According to r2SCAN meta-GGA, interstitial B (B_i) in HfO4Zr [P21] (alloy with ordered site occupancies) has a Bader charge of the B atom (defect charge +3) of 2.40 e, a Bader charge of the B atom (defect charge +1) of 1.40 e and a Bader charge of the B atom (defect charge -1) of 0.36 e.